NaCl-type AlN with Sc substituting 41.7% of the cations, no applied stress, one SQS realization with cell contents Al28Sc20N48 / HSE06 on r2SCAN+rVV10 geometries (remark: not checked against measurements) / highest filled level relative to the wurtzite phase's (aligned at the anions): 1.18 eV / lowest empty level relative to the wurtzite phase's (aligned at the anions): -1.20 eV